Computed values

| Crystal | Symmetry | Case | Method | Remark | Surface formation energy [J/m^2] |
|---|---|---|---|---|---|
| Y2AgSe | Cmcm | (0 0 1) facet, 6.2 Å film | r²SCAN | - | 1.07 |
| NiIn2 | Fddd | (0 1 0) facet, 9.4 Å film | LDA | doubtful: it includes the strain energy of another functional's geometry | 1.08 |
| SrTcO3 | C2/m | (1 0 0) facet, 12.2 Å film | r2SCAN+D3(BJ)-ATM | - | 0.62 |
| Ti3C | Immm | (1 0 0) facet, 9.1 Å film | r²SCAN | - | 2.67 |